Calculated properties

Crystal, Case, Theory, Remark, "EB(F 1s) (adsorbate-free surface E_vac = 0, calibrated to one experimental line) [eV]"
"fluorinated monoclinic HfO2(001), with 7.6 bridging F per nm²", "surface F atom (bonded to 2 Hf, and to Zr of the adsorbate; 0.1 Å above the adsorbate-free surface's top heavy atom) beside intact adsorbed ZrCl4, coverage 0.95 per nm²", PBEsol ΔSCF on r2SCAN+rVV10 geometries, "its lab check passed, but had no case like this; one of several forms of this termination; the surface is metastable, as it has a lower form", 691.10